PET-OMat-S+D3(BJ) (machine-learned potential) run on BAlN2 [R3m] finished: volume per atom = 8.2 Å3/atom